Calculated properties

Sc2TlInSe4 (P2/m) by MACE-MPA-0 (machine-learned potential) -> energy of mixing from ScInSe2 and ScTlSe2 in the R-3m structure 2.450 meV/atom
Sc4Tl3InSe8 (R-3m) by DFT-LDA (remark: doubtful: it includes the strain energy of another functional's geometry) -> energy of mixing from ScInSe2 and ScTlSe2 in the R-3m structure 0.425 meV/atom